Computed values

formula	symmetry	case	theory	remark	result
zinc-blende ZnS	F-43m	Se substituting for S, 1 in 16	DFT-PBE	doubtful: it includes the strain energy of another functional's geometry	ΔE_sub 0.29 eV
orthorhombic perovskite SrHfO3	Pnma	(1 0 0)-oriented surface, t_film = 8.6 Å	DFT-PBEsol	-	specific surface energy 1.40 J m-2